Computed values

| compound | symmetry | theory | remark | formation energy per atom [eV per atom] |
|---|---|---|---|---|
| Mg2Zr2Li | I4/mmm | HSE06 | doubtful: it relaxed to a cell whose proportions differ from the given one's by over 8% | 0.19 |
| V2IrC | R-3m | PBEsol | - | -0.58 |
| HfMoPtS6 | P3m1 | LDA | - | -0.96 |
| MnFe2Pt3 | P4/mmm | LDA | not the ground state; doubtful: it includes the strain energy of another functional's geometry | 0.02 |
| ZnZrTa | Cmme | HSE06 | doubtful: it includes the strain energy of another functional's geometry | 0.02 |
| LaAuGa | Imm2 | HSE06 | doubtful: it includes the strain energy of another functional's geometry | -0.89 |
| MnP-type zirconium monotelluride | - | HSE06 | - | -1.05 |
| CsRbLiGaH6 | P3m1 | r²SCAN+SOC | - | -0.25 |
| Cd3TeS2 | C2 | HSE06 | doubtful | -0.57 |
| CdBe3SeTe3 | Amm2 | PET-OMat-S+D3(BJ) (machine-learned potential) | - | -0.37 |
| Co2Ag3 | R-3m | LDA | doubtful: it includes the strain energy of another functional's geometry | 0.47 |
| KNaBaSn | F-43m | PET-MAD-S 1.6 (machine-learned potential) | - | -0.43 |
| Ti4GaGe | P-6m2 | HSE06 | - | -0.54 |
| HfZr2MoN4 | P3m1 | rev-vdW-DF2 | - | -1.54 |
| Li2AgInCl6 | R3 | MACE-MPA-0 (machine-learned potential) | - | -1.36 |
| LaPt4Zn | P-6m2 | r²SCAN+SOC | - | -0.83 |
| Lu4NbV3Si4 | I-42m | AM05 | doubtful: it includes the strain energy of another functional's geometry | -0.62 |
| Ti3Nb2AlRu6 | C2/m | PET-OMat-S (machine-learned potential) | - | -0.59 |
| TaNb3RuN5 | P3m1 | PET-OMat-S (machine-learned potential) | - | -0.75 |
| Ag2Cu2InSn | I4mm | LDA | doubtful: it includes the strain energy of another functional's geometry | 0.05 |
| NbCo3Al2 | P4/mmm | LDA | - | -0.51 |
| B19 MoIr | - | HSE06 | - | -0.35 |
| Sc4Ga2CN | P-3m1 | AM05 | doubtful: it includes the strain energy of another functional's geometry | -0.90 |
| Mo3TaSe6Te2 | P2/m | rVV10 | - | -0.34 |